Computed values

BaSr$_2$Bi$_2$ (P$\bar{3}$m1), on the lattice of BaSr2Sb2 by HSE => avg. NN distance at the Bi site (7 neighbors) 3.491 Å